Simulation summary

In9Ni4Sm11 (Cmmm) / r²SCAN (remark: 4f levels left out) / computed bandgap: 0.00 eV
La3MgC4 (C2/m) / r²SCAN / computed bandgap: 0.00 eV